Calculated properties

crystal	space group	case	functional	result
Ba2SnWS6	No. 31	-	r2SCAN	energy of formation -1.3 eV/atom
Co2CuIn	No. 123	-	PBEsol+SOC	net moment 0.7 μB/atom
Ca2TlGaN2	No. 99	-	SevenNet-0 (machine-learned potential)	lowest optical phonon at the zone centre (negative if imaginary) 60.43 cm⁻¹
C4HN5	No. 14	+1.5% uniaxial deformation along [100], cell otherwise fixed	GW (G0W0@PBEsol)	theoretical band gap 6.7 eV